Relaxed structures from a DFT study of these cases:
- Mg on Ga's site with added H near the interface of Al2O3 on GaN(0001)
- Mg on Ga's site near the interface of Al2O3 on GaN(0001)

They can include metastable forms and reference structures, such as a clean host or a free molecule. Learned potentials proposed many of the starting structures, and made any amorphous part.

A periodic cell (Al52Ga74H5MgN75O79), relaxed in r2SCAN:
286
Lattice="11.4785 0 0 -0.4415 11.47 0 -0.3313 -0.3754 23.6772" pbc="T T T"
N 7.87 5.501 0.037
N 0.796 10.093 0.034
N 8.748 2.461 0.109
N 2.532 4.008 0.08
N 10.961 4.788 0.124
N 6.97 8.558 0.146
N 6.546 0.179 0.225
N 0.342 1.692 0.185
N 4.754 6.269 0.164
N 1.691 7.067 0.246
N 3.913 9.372 0.188
N 10.052 7.837 0.284
N 9.159 10.891 0.279
Ga 5.167 1.488 0.672
Ga 2.163 2.197 0.7
Ga 7.364 3.743 0.675
Ga 4.319 4.474 0.749
Ga 2.549 10.633 0.74
Ga 8.307 0.737 0.848
Ga 10.482 3.012 0.768
Ga 1.231 5.249 0.798
Ga 9.584 6.01 0.801
Ga 6.563 6.755 0.768
Ga 3.489 7.579 0.814
Ga 0.348 8.362 0.829
Ga 5.679 9.835 0.821
Ga 10.969 11.343 0.794
Ga 8.691 9.086 0.882
N 5.195 1.453 2.658
N 2.12 2.211 2.666
N 10.51 2.982 2.716
N 7.406 3.74 2.671
N 4.318 4.499 2.706
N 1.237 5.274 2.738
N 9.621 6.027 2.747
N 6.542 6.798 2.725
N 3.447 7.572 2.749
N 2.548 10.634 2.701
N 10.961 11.385 2.734
N 8.297 0.703 2.773
N 0.363 8.341 2.761
N 8.733 9.101 2.802
N 5.661 9.867 2.755
Ga 3.441 0.947 3.336
Ga 5.65 3.226 3.33
Ga 4.775 6.282 3.349
Ga 6.517 0.197 3.364
Ga 0.361 1.708 3.355
Ga 8.735 2.495 3.368
Ga 2.559 3.985 3.35
Ga 10.948 4.76 3.379
Ga 7.851 5.511 3.359
Ga 1.682 7.056 3.388
Ga 10.068 7.814 3.388
Ga 6.967 8.579 3.403
Ga 3.88 9.371 3.359
Ga 0.803 10.123 3.397
Ga 9.187 10.894 3.395
N 6.528 0.197 5.311
N 3.436 0.951 5.293
N 0.357 1.709 5.311
N 8.748 2.484 5.322
N 5.656 3.239 5.289
N 2.555 3.992 5.305
N 10.948 4.763 5.329
N 7.864 5.531 5.309
N 4.778 6.299 5.299
N 1.677 7.055 5.336
N 10.074 7.823 5.334
N 6.979 8.602 5.344
N 3.881 9.375 5.306
N 0.793 10.12 5.338
N 9.193 10.895 5.34
Ga 5.197 1.462 5.943
Ga 7.418 3.754 5.95
Ga 4.327 4.513 5.919
Ga 6.546 6.809 5.947
Ga 3.457 7.583 5.922
Ga -0.08 -0.069 5.987
Ga 8.298 0.696 5.959
Ga 2.115 2.213 5.965
Ga 10.516 2.979 5.973
Ga 1.234 5.262 5.959
Ga 9.624 6.044 5.97
Ga 0.353 8.337 5.986
Ga 8.76 9.105 5.978
Ga 5.646 9.886 5.952
Ga 2.556 10.643 5.963
N -0.07 -0.072 7.936
N 8.3 0.691 7.911
N 5.186 1.473 7.889
N 2.107 2.217 7.926
N 10.523 2.976 7.933
N 7.424 3.764 7.898
N 4.323 4.53 7.864
N 1.227 5.254 7.923
N 9.625 6.05 7.917
N 6.561 6.832 7.891
N 3.466 7.593 7.866
N 0.373 8.323 7.939
N 8.783 9.108 7.925
N 5.644 9.902 7.898
N 2.55 10.649 7.904
Ga 8.742 2.474 8.536
Ga 5.646 3.254 8.501
Ga 2.582 3.993 8.535
Ga 4.791 6.316 8.478
Ga 1.72 7.044 8.463
Ga 6.992 8.638 8.507
Ga 3.873 9.386 8.524
Ga 6.519 0.224 8.55
Ga 3.433 0.949 8.574
Ga 0.355 1.695 8.609
Ga 10.913 4.774 8.569
Ga 7.865 5.551 8.56
Ga 10.093 7.814 8.636
Ga 0.806 10.107 8.617
Ga 9.202 10.899 8.57
N 5.636 3.284 10.427
N 4.796 6.343 10.404
N 6.962 8.697 10.441
N 6.489 0.278 10.501
N 3.417 0.971 10.528
N 8.735 2.482 10.474
N 2.602 4.01 10.501
N 10.873 4.786 10.547
N 7.825 5.554 10.523
N 1.81 6.964 10.457
N 3.849 9.41 10.469
N 0.816 10.134 10.529
N 9.212 10.917 10.526
N 0.344 1.713 10.611
H 1.078 7.658 10.553
N 10.046 7.802 10.559
Ga 1.207 5.216 11.02
Ga 10.459 2.98 11.135
Ga 7.393 3.75 11.053
Ga 4.382 4.583 11.064
Ga 6.526 6.889 11.058
Ga 3.538 7.627 11.081
Ga 8.735 9.129 11.08
Ga 5.623 9.957 11.055
Ga -0.055 -0.107 11.223
Ga 8.28 0.701 11.171
Ga 5.152 1.554 11.166
Ga 2.136 2.247 11.193
Ga 2.524 10.659 11.179
Ga 9.545 6.088 11.272
Mg -0.058 8.77 11.816
H 8.313 0.645 12.705
O 6.59 7.407 12.825
O 4.784 1.952 12.944
O 7.302 3.384 12.876
O 4.762 4.786 12.914
O 1.087 5.041 12.853
O 3.869 7.509 12.889
O 9.135 8.945 12.93
O 5.337 9.996 12.877
O 1.831 2.471 13.033
O -0.204 10.543 13.031
O 10.373 3.012 13.073
O 2.554 10.852 13.088
O 9.03 6.141 13.16
O 0.209 7.83 13.474
Al 5.592 3.32 13.745
Al 8.146 7.683 13.66
Al 0.488 3.58 13.793
Al 5.298 8.378 13.806
Al 8.708 2.905 13.881
Al 4.02 6.066 13.922
Al 4.161 10.879 13.928
Al 0.84 6.333 14.031
Al 10.561 9.132 14.286
Al 1.113 11.143 14.286
Al 2.833 2.409 14.517
O 8.611 1.329 14.748
O 2.449 6.152 14.801
O -0.313 5.182 14.855
Al 9.319 5.729 14.934
O 6.966 8.617 14.863
O 5.486 0.472 15.016
O 0.344 0.819 15.041
O 4.108 3.598 15.002
O 5.09 6.859 15.048
O 4.239 9.41 14.969
O 2.986 0.764 15.239
O 6.625 2.977 15.233
O 8.953 4.005 15.194
O 9.601 7.631 15.171
Al 10.099 0.506 15.348
O 0.686 9.718 15.326
O 9.417 10.242 15.265
O 1.348 3.139 15.361
Al 6.981 1.174 15.592
O 7.516 5.929 15.68
Al 7.929 9.632 15.98
Al 6.489 7.308 16.132
Al 7.448 4.206 16.303
Al 4.452 0.838 16.506
Al 2.413 6.475 16.541
Al 0.614 1.94 16.597
O 7.213 11.092 16.558
Al 4.337 3.955 16.732
Al -0.183 5.027 16.651
Al 4.049 9.149 16.658
O 10.323 1.399 16.832
O 0.742 6.441 16.921
O 2.559 8.21 16.856
Al 0.976 9.132 16.944
O 9.715 5.81 16.984
Al 9.586 7.594 17.081
O 7.935 8.269 17.124
O 6.113 1.438 17.212
O 3.796 2.371 17.304
O 5.301 8.04 17.347
O 5.914 4.515 17.382
O 3.237 5.208 17.443
O -0.048 3.509 17.512
O 10.765 8.875 17.468
O 3.947 10.743 17.458
O 8.498 3.794 17.784
Al 9.581 2.445 18.016
Al 7.126 0.379 18.082
O 1.469 1.333 18.061
O 1.56 9.854 18.517
O 8.491 1.181 18.748
Al 9.056 5.329 18.709
Al 3.352 2.335 19.011
O 9.683 7.207 19.026
Al 5.065 7.673 19.068
Al 1.517 -0.014 19.211
Al 5.896 4.64 19.206
Al 10.261 9.294 19.151
O 5.888 10.796 19.249
O -0.639 11.003 19.342
Al 0.309 3.446 19.389
O 2.135 3.654 19.35
O 10.714 4.944 19.447
Al 2.926 5.31 19.381
O 4.649 6.007 19.439
O 3.741 8.804 19.434
O 8.668 10.117 19.351
Al 4.071 10.648 19.356
O 10.563 2.176 19.511
O 1.676 6.632 19.47
O 3.384 0.612 19.598
Al 9.849 0.49 19.68
O 4.827 3.271 19.687
O 7.535 5.2 19.714
Al 1.941 8.434 19.674
Al -0.196 6.651 19.819
O 6.494 8.092 19.935
Al 7.097 9.689 19.861
O 0.113 8.484 20.093
O 1.578 -0.272 21.147
O 6.734 2.08 21.348
O 0.537 3.612 21.314
O 3.045 5.128 21.303
O 3.971 10.625 21.32
O 9.313 0.625 21.412
O 3.409 2.287 21.547
O 5.81 4.772 21.541
O 2.038 8.652 21.485
Al 5.25 2.942 21.578
O 8.965 3.854 21.58
O 10.782 6.307 21.558
O 7.231 9.761 21.632
Al 3.163 0.459 21.681
Al 7.606 5.131 21.659
O 8.021 6.921 21.724
O 4.829 7.644 21.745
O 10.018 9.262 21.729
Al 0.474 9.598 21.769
Al 8.35 2.131 21.899
Al 2.234 3.639 21.872
Al 10.61 4.512 21.921
Al 6.631 8.069 21.886
Al 4.479 5.897 21.979
Al 3.667 9.007 22.013
Al 9.631 7.523 22.137
Al 8.756 10.476 22.141
H -0.01 1.296 22.841
H 6.252 -0.223 22.881
H 1.357 6.72 22.903
N 5.267 2.87 23.649
N 3.099 0.517 23.65

A periodic cell (Al52Ga74H5MgN75O79), relaxed in r2SCAN:
286
Lattice="11.4785 0 0 -0.4415 11.47 0 -0.3313 -0.3754 23.6772" pbc="T T T"
N 7.861 5.497 0.033
N 0.795 10.085 0.032
N 8.739 2.457 0.107
N 2.524 4.003 0.057
N 10.952 4.783 0.129
N 6.963 8.554 0.147
N 6.538 0.171 0.225
N 0.334 1.686 0.184
N 4.749 6.263 0.17
N 1.684 7.059 0.245
N 3.904 9.361 0.187
N 10.044 7.832 0.287
N 9.156 10.892 0.278
Ga 5.158 1.482 0.668
Ga 2.157 2.195 0.693
Ga 7.353 3.738 0.675
Ga 4.309 4.463 0.743
Ga 2.544 10.625 0.744
Ga 8.298 0.731 0.848
Ga 10.473 3.004 0.772
Ga 1.228 5.239 0.797
Ga 9.574 6.004 0.805
Ga 6.556 6.75 0.774
Ga 3.479 7.569 0.82
Ga 0.342 8.354 0.831
Ga 5.669 9.827 0.826
Ga 10.968 11.336 0.796
Ga 8.684 9.085 0.883
N 5.184 1.441 2.655
N 2.11 2.201 2.662
N 10.498 2.97 2.718
N 7.393 3.728 2.669
N 4.305 4.487 2.704
N 1.227 5.26 2.736
N 6.529 6.785 2.729
N 2.539 10.619 2.703
N 10.952 11.372 2.734
N 8.285 0.691 2.771
N 9.609 6.014 2.75
N 3.435 7.559 2.752
N 0.352 8.327 2.761
N 8.721 9.089 2.802
N 5.648 9.853 2.757
Ga 3.43 0.935 3.335
Ga 5.637 3.213 3.329
Ga 6.505 0.183 3.364
Ga 0.352 1.696 3.354
Ga 8.722 2.482 3.37
Ga 2.547 3.974 3.357
Ga 10.94 4.748 3.383
Ga 7.838 5.497 3.363
Ga 4.761 6.269 3.356
Ga 1.67 7.041 3.393
Ga 10.057 7.802 3.392
Ga 6.955 8.567 3.406
Ga 3.869 9.353 3.369
Ga 0.793 10.107 3.4
Ga 9.175 10.882 3.395
N 6.514 0.176 5.311
N 3.422 0.932 5.291
N 0.343 1.69 5.308
N 8.733 2.465 5.324
N 5.64 3.22 5.288
N 2.538 3.978 5.313
N 10.938 4.745 5.332
N 7.844 5.511 5.311
N 4.757 6.283 5.307
N 1.659 7.037 5.336
N 10.059 7.803 5.338
N 6.962 8.583 5.345
N 3.867 9.349 5.314
N 0.779 10.098 5.338
N 9.176 10.876 5.337
Ga 5.184 1.442 5.942
Ga 4.312 4.494 5.926
Ga 3.428 7.56 5.949
Ga 11.383 -0.09 5.979
Ga 8.282 0.675 5.963
Ga 2.1 2.194 5.966
Ga 10.503 2.96 5.972
Ga 7.401 3.733 5.954
Ga 1.221 5.255 5.984
Ga 9.608 6.019 5.967
Ga 6.527 6.791 5.953
Ga 0.341 8.313 6
Ga 8.742 9.086 5.976
Ga 5.631 9.865 5.961
Ga 2.543 10.621 5.961
N -0.092 -0.099 7.923
N 8.281 0.663 7.916
N 5.175 1.445 7.887
N 2.092 2.187 7.927
N 10.506 2.949 7.93
N 7.404 3.733 7.905
N 4.311 4.504 7.87
N 1.211 5.247 7.947
N 9.601 6.011 7.912
N 6.539 6.81 7.896
N 3.425 7.564 7.891
N 0.344 8.304 7.947
N 8.756 9.086 7.92
N 5.628 9.88 7.908
N 2.538 10.62 7.898
Ga 8.729 2.444 8.536
Ga 5.626 3.223 8.507
Ga 2.564 3.971 8.531
Ga 4.765 6.297 8.487
Ga 6.973 8.615 8.521
Ga 3.856 9.351 8.532
Ga 6.502 0.199 8.564
Ga 3.425 0.915 8.561
Ga 0.333 1.659 8.602
Ga 10.902 4.744 8.572
Ga 7.839 5.523 8.559
Ga 1.678 7.042 8.599
Ga 10.056 7.781 8.606
Ga 0.788 10.093 8.603
Ga 9.187 10.871 8.573
N 5.619 3.236 10.443
N 4.796 6.31 10.411
N 6.47 0.257 10.524
N 3.418 0.914 10.516
N 8.727 2.443 10.476
N 2.602 3.945 10.495
N 7.798 5.511 10.527
N 1.744 6.965 10.545
N 9.995 7.736 10.53
N 6.966 8.673 10.457
N 3.848 9.36 10.473
N 0.815 10.111 10.519
N 9.201 10.882 10.525
N 0.316 1.64 10.592
N 10.871 4.737 10.554
Ga 7.381 3.704 11.04
Ga 4.37 4.554 11.05
Ga 1.23 5.199 10.993
Ga 2.108 2.175 11.117
Ga 10.461 2.927 11.118
Ga 6.513 6.869 11.066
Ga 3.482 7.563 11.074
Ga 8.767 9.096 11.078
Ga 5.609 9.923 11.064
Ga 8.273 0.661 11.182
Ga 5.117 1.523 11.182
Ga 9.523 6.026 11.24
Ga 2.526 10.605 11.167
Mg 0.349 8.267 11.262
Ga -0.509 11.26 11.257
H 8.313 0.612 12.719
O 1.103 4.874 12.841
O 6.584 7.383 12.843
O 7.303 3.328 12.868
O 4.811 4.787 12.897
O 3.882 7.513 12.898
O 9.083 8.966 12.94
O 5.312 10.018 12.884
O 4.657 1.998 12.994
O 1.844 2.269 12.967
O 10.401 2.93 13.083
O 9.08 6.156 13.146
O -0.258 10.64 13.098
O 2.533 10.767 13.077
O 0.514 7.769 13.32
Al 0.576 3.367 13.722
Al 8.139 7.668 13.665
Al 5.62 3.334 13.75
H 1.127 8.396 13.765
Al 5.296 8.408 13.8
Al 8.729 2.902 13.882
Al 4.091 6.065 13.902
Al 0.925 6.151 14.002
Al 4.126 10.902 13.966
Al 10.428 9.307 14.168
Al 3.021 2.314 14.334
Al 1.127 11.122 14.292
O 8.65 1.348 14.777
O 2.507 6.103 14.776
O -0.283 5.236 14.902
Al 9.375 5.75 14.919
O 6.961 8.642 14.854
O 5.554 0.49 14.999
O 4.159 3.593 14.984
O 4.263 9.431 14.986
O 5.093 6.866 15.077
O 9.641 7.688 15.111
O 0.431 0.747 15.192
O 3.106 0.674 15.156
O 6.66 2.993 15.228
O 8.956 4.046 15.156
O 0.696 9.556 15.204
O 1.475 3.059 15.253
O 9.394 10.321 15.279
Al 10.152 0.574 15.402
Al 7.023 1.199 15.602
O 7.55 5.98 15.666
Al 7.911 9.672 15.964
Al 6.499 7.338 16.132
Al 7.459 4.251 16.272
Al 4.509 0.849 16.498
Al 2.499 6.512 16.497
Al 0.712 2.042 16.606
O 7.214 11.115 16.583
Al 4.329 3.953 16.712
Al -0.111 5.188 16.688
Al 4.106 9.191 16.678
O 10.37 1.606 16.8
O 0.778 6.696 16.803
O 2.659 8.223 16.819
Al 0.956 8.92 16.868
O 9.749 5.874 16.97
Al 9.578 7.649 17.033
O 7.94 8.306 17.099
O 6.144 1.478 17.216
O 3.804 2.361 17.275
O 5.91 4.535 17.353
O 3.205 5.2 17.422
O 5.343 8.072 17.363
O 10.731 8.926 17.432
O 0.211 3.671 17.478
O 4.005 10.776 17.476
O 8.511 3.86 17.756
Al 9.506 2.469 18.028
Al 7.115 0.39 18.097
O 1.527 1.395 18.104
O 1.538 9.804 18.437
O 8.497 1.185 18.743
Al 9.055 5.391 18.702
Al 3.308 2.312 18.973
O 9.675 7.243 19.02
Al 5.075 7.684 19.074
Al 10.274 9.328 19.12
Al 1.548 -0.045 19.16
Al 5.889 4.641 19.185
O 5.91 10.812 19.279
O -0.624 11.044 19.286
Al 0.332 3.499 19.354
O 2.163 3.668 19.396
O 10.719 4.989 19.397
Al 2.929 5.324 19.383
O 4.646 6.015 19.407
O 1.658 6.641 19.431
O 3.747 8.818 19.425
O 8.687 10.144 19.363
Al 4.1 10.654 19.381
O 10.564 2.239 19.452
O 3.394 0.59 19.592
Al 1.941 8.447 19.649
Al 9.877 0.524 19.676
O 4.821 3.264 19.662
O 7.529 5.214 19.7
Al -0.211 6.682 19.831
O 6.503 8.105 19.94
Al 7.121 9.697 19.872
O 0.109 8.508 20.081
O 1.584 -0.299 21.118
O 6.738 2.084 21.33
O 0.524 3.639 21.293
O 3.042 5.154 21.302
O 3.976 10.618 21.331
O 9.338 0.646 21.404
O 3.407 2.28 21.539
O 5.801 4.772 21.527
O 2.039 8.635 21.468
Al 5.243 2.936 21.553
O 8.962 3.861 21.571
O 10.769 6.311 21.555
O 7.246 9.766 21.639
Al 3.156 0.452 21.676
Al 7.597 5.134 21.653
O 8.016 6.923 21.722
O 4.831 7.641 21.736
O 10.025 9.266 21.735
Al 2.232 3.644 21.838
Al 0.478 9.588 21.768
Al 8.347 2.139 21.903
Al 10.604 4.514 21.935
Al 6.631 8.075 21.892
Al 4.479 5.897 21.992
Al 3.661 8.998 22.015
Al 9.621 7.529 22.142
Al 8.77 10.488 22.138
H -0.022 1.29 22.84
H 6.243 -0.236 22.881
H 1.354 6.711 22.902
N 3.089 0.508 23.644
N 5.261 2.862 23.639

A periodic cell (Al52Ga74H5MgN75O79), relaxed in r2SCAN:
286
Lattice="11.4785 0 0 -0.4415 11.47 0 -0.3313 -0.3754 23.6772" pbc="T T T"
N 7.863 5.505 0.041
N 0.793 10.097 0.036
N 8.742 2.466 0.109
N 2.526 4.015 0.083
N 10.954 4.795 0.128
N 6.964 8.561 0.149
N 6.54 0.183 0.226
N 0.336 1.698 0.188
N 4.748 6.272 0.166
N 1.685 7.072 0.249
N 3.906 9.374 0.189
N 10.047 7.84 0.29
N 9.154 10.896 0.283
Ga 5.161 1.493 0.672
Ga 2.158 2.205 0.701
Ga 7.357 3.747 0.677
Ga 2.545 10.637 0.743
Ga 8.3 0.742 0.847
Ga 10.475 3.019 0.77
Ga 4.312 4.479 0.754
Ga 1.225 5.254 0.803
Ga 9.577 6.014 0.806
Ga 6.555 6.758 0.773
Ga 3.483 7.582 0.816
Ga 0.343 8.367 0.832
Ga 5.672 9.839 0.822
Ga 10.966 11.348 0.794
Ga 8.685 9.09 0.883
N 5.19 1.462 2.659
N 2.113 2.224 2.668
N 10.502 2.992 2.719
N 7.398 3.747 2.674
N 4.308 4.508 2.714
N 1.229 5.283 2.743
N 6.531 6.803 2.731
N 2.543 10.641 2.707
N 10.955 11.394 2.736
N 8.288 0.711 2.772
N 9.614 6.032 2.753
N 3.438 7.578 2.751
N 0.356 8.348 2.766
N 8.725 9.105 2.804
N 5.654 9.873 2.757
Ga 3.435 0.96 3.332
Ga 5.642 3.235 3.333
Ga 6.51 0.203 3.363
Ga 0.355 1.72 3.35
Ga 8.729 2.503 3.37
Ga 2.549 3.998 3.362
Ga 10.944 4.769 3.389
Ga 7.842 5.517 3.363
Ga 4.763 6.291 3.361
Ga 1.675 7.063 3.394
Ga 10.061 7.82 3.39
Ga 6.958 8.584 3.404
Ga 3.875 9.372 3.362
Ga 0.797 10.13 3.397
Ga 9.177 10.9 3.388
N 6.52 0.204 5.312
N 3.43 0.973 5.288
N 0.35 1.727 5.305
N 8.743 2.491 5.325
N 5.646 3.251 5.292
N 2.54 4.012 5.32
N 10.946 4.774 5.341
N 7.851 5.539 5.313
N 4.758 6.314 5.314
N 1.665 7.067 5.34
N 10.065 7.828 5.337
N 6.969 8.607 5.344
N 3.875 9.373 5.31
N 0.787 10.132 5.343
N 9.179 10.901 5.332
Ga 5.194 1.475 5.942
Ga 4.315 4.524 5.93
Ga 2.566 10.661 5.936
Ga 11.38 -0.047 5.954
Ga 8.289 0.703 5.959
Ga 2.106 2.231 5.969
Ga 10.511 2.991 5.98
Ga 7.41 3.761 5.952
Ga 1.225 5.289 5.997
Ga 9.613 6.046 5.972
Ga 6.531 6.816 5.954
Ga 3.43 7.59 5.958
Ga 0.344 8.34 5.987
Ga 8.748 9.11 5.972
Ga 5.64 9.89 5.955
N -0.097 -0.038 7.905
N 8.296 0.692 7.912
N 5.189 1.484 7.887
N 2.097 2.236 7.933
N 10.521 2.983 7.943
N 7.419 3.763 7.9
N 4.311 4.539 7.874
N 9.611 6.046 7.916
N 6.54 6.836 7.897
N 3.419 7.604 7.906
N 0.347 8.362 7.942
N 8.766 9.112 7.917
N 5.637 9.906 7.901
N 2.57 10.68 7.876
N 1.215 5.301 7.966
Ga 8.739 2.475 8.54
Ga 5.639 3.267 8.503
Ga 4.764 6.331 8.496
Ga 6.981 8.638 8.515
Ga 3.869 9.392 8.53
Ga 0.802 10.177 8.453
Ga 6.516 0.227 8.552
Ga 3.438 0.979 8.563
Ga 0.349 1.704 8.622
Ga 2.566 4.019 8.552
Ga 10.907 4.779 8.59
Ga 7.846 5.552 8.559
Ga 1.667 7.097 8.62
Ga 10.065 7.813 8.617
Ga 9.192 10.894 8.565
N 5.634 3.284 10.428
N 4.776 6.348 10.418
N 6.97 8.686 10.447
H 1.15 9.168 10.369
N 0.917 10.165 10.428
N 6.497 0.269 10.502
N 3.431 1.001 10.518
N 8.745 2.462 10.478
N 2.59 4.014 10.515
N 7.792 5.531 10.519
N 9.987 7.744 10.532
N 3.856 9.406 10.477
N 9.227 10.878 10.517
N 0.355 1.621 10.628
N 10.88 4.754 10.566
N 1.683 7.097 10.589
Ga 1.225 5.278 11.033
Ga 10.482 2.936 11.142
Ga 7.392 3.728 11.054
Ga 4.375 4.585 11.07
Ga 6.507 6.885 11.068
Ga 3.471 7.607 11.098
Ga 8.757 9.098 11.096
Ga 5.638 9.94 11.06
Ga 8.293 0.678 11.17
Ga 5.174 1.56 11.168
Ga 2.126 2.252 11.2
Ga 2.632 10.716 11.192
Ga 9.505 6.023 11.263
Ga -0.521 11.258 11.289
Mg 0.173 8.134 11.609
H 8.344 0.607 12.703
O 6.597 7.397 12.835
O 4.802 1.934 12.946
O 7.311 3.362 12.877
O 4.774 4.778 12.92
O 1.089 5.028 12.869
O 3.886 7.512 12.9
O 9.114 8.943 12.935
O 5.348 10 12.88
O 1.837 2.454 13.043
O -0.175 10.581 13.026
O 10.384 2.987 13.079
O 2.577 10.863 13.076
O 9.026 6.117 13.15
O 0.21 7.789 13.481
Al 8.153 7.669 13.673
Al 5.601 3.309 13.75
Al 0.494 3.567 13.799
Al 5.306 8.38 13.809
Al 8.719 2.894 13.884
Al 4.04 6.067 13.923
Al 4.18 10.888 13.936
Al 0.852 6.302 14.072
Al 10.581 9.153 14.165
Al 1.136 11.154 14.291
Al 2.839 2.406 14.529
O 8.628 1.321 14.748
O 2.472 6.136 14.807
O -0.317 5.152 14.863
Al 9.319 5.717 14.929
O 6.965 8.619 14.865
O 5.51 0.469 15.024
O 4.12 3.586 15.005
O 4.245 9.416 14.971
O 0.365 0.815 15.067
O 5.096 6.86 15.061
O 9.584 7.609 15.148
O 3.01 0.753 15.23
O 6.632 2.969 15.238
O 8.951 3.997 15.196
O 9.442 10.234 15.233
O 0.715 9.711 15.294
Al 10.116 0.497 15.355
O 1.36 3.134 15.37
Al 7.003 1.17 15.598
O 7.516 5.923 15.689
Al 7.954 9.631 15.96
Al 6.498 7.313 16.137
Al 7.45 4.202 16.309
Al 4.475 0.834 16.51
Al 2.431 6.473 16.541
Al 0.62 1.943 16.61
O 7.245 11.091 16.559
Al 4.343 3.95 16.734
Al -0.181 5.025 16.658
Al 4.058 9.149 16.66
O 10.329 1.398 16.84
O 0.749 6.445 16.88
O 2.571 8.207 16.856
Al 0.981 9.129 16.917
O 9.721 5.809 16.988
Al 9.594 7.594 17.052
O 7.949 8.275 17.117
O 6.131 1.431 17.218
O 3.806 2.363 17.299
O 5.916 4.508 17.387
O 3.239 5.199 17.447
O 5.31 8.045 17.354
O 10.773 8.872 17.449
O -0.043 3.51 17.52
O 3.958 10.743 17.462
O 8.503 3.795 17.788
Al 9.584 2.444 18.022
Al 7.143 0.366 18.083
O 1.489 1.347 18.077
O 1.559 9.853 18.501
Al 9.055 5.337 18.709
O 8.497 1.18 18.756
Al 3.329 2.327 18.997
O 9.687 7.216 19.022
Al 5.065 7.674 19.072
Al 10.263 9.289 19.131
Al 1.521 -0.021 19.209
Al 5.891 4.639 19.211
O 5.897 10.79 19.251
O -0.636 11.003 19.326
Al 0.305 3.452 19.4
O 2.128 3.657 19.355
Al 2.925 5.309 19.383
O 4.646 6.01 19.441
O 3.741 8.807 19.437
O 8.674 10.115 19.355
Al 4.08 10.649 19.361
O 10.567 2.176 19.517
O 10.711 4.95 19.45
O 1.671 6.634 19.459
O 3.387 0.608 19.603
Al 9.855 0.488 19.683
O 4.811 3.273 19.687
O 7.533 5.203 19.715
Al 1.939 8.438 19.665
Al -0.199 6.658 19.822
O 6.494 8.089 19.941
Al 7.104 9.683 19.864
O 0.112 8.491 20.09
O 1.576 -0.274 21.144
O 6.729 2.085 21.349
O 0.532 3.619 21.321
O 3.04 5.133 21.305
O 3.972 10.626 21.326
O 9.314 0.626 21.415
O 5.805 4.774 21.539
O 2.035 8.651 21.481
O 3.402 2.289 21.554
Al 5.241 2.943 21.573
O 8.962 3.858 21.583
O 10.78 6.313 21.562
O 7.233 9.76 21.635
Al 3.16 0.461 21.681
Al 7.602 5.134 21.659
O 8.019 6.923 21.728
O 4.826 7.646 21.748
O 10.02 9.264 21.738
Al 0.471 9.597 21.768
Al 8.346 2.133 21.898
Al 2.231 3.643 21.875
Al 10.606 4.518 21.926
Al 6.628 8.07 21.89
Al 4.475 5.899 21.98
Al 3.662 9.008 22.013
Al 9.628 7.526 22.142
Al 8.756 10.477 22.144
H -0.017 1.303 22.844
H 6.244 -0.22 22.882
H 1.35 6.723 22.906
N 3.092 0.52 23.653
N 5.26 2.875 23.651
